Q: What does GGA-PBEsol give for PtVCSn [P3m1] (at 12 GPa)?
A: The electronic density of states near the Fermi level (within about 0.2 eV) is 0.612 states/eV per atom.